First-principles data

Crystal, Symmetry, Functional, 300 K lattice-scattering resistivity in the basal plane [μΩ-cm], 300 K lattice-scattering resistivity along c [μΩ-cm], Dimensionless electron–phonon coupling λ_el-ph, Electron MFP at 300 K [nm]
Zr3C2, "R-3m, #166", PBEsol, 15.35, 41.38, 0.162, 11.77